DFT results

Q: What does crystal optics for second-harmonic generation (r²SCAN's bands, shifted to HSE06's gap) give for AlO(OH) (Pmn21)?
A: The minimum phase-matchable second-harmonic wavelength λ$_{SH}$ is 230 nm and the birefringence Δn at 1064 nm is 0.048.
When AlO(OH) (diaspore, Pnma) is measured, the size of the birefringence is 0.048 (at 589 nm, gamma minus alpha).

Task: estimate the crystal optics for second-harmonic generation (r²SCAN's bands, shifted to HSE06's gap) result for hexagonal lithium iodate.
Answer: minimum phase-matchable second-harmonic wavelength λ$_{SH}$ 294 nm and birefringence Δn at 1064 nm 0.115
Measurements on LiIO3 (P63) find a size of the birefringence of 0.1406 (α, single crystal, at 1060 nm).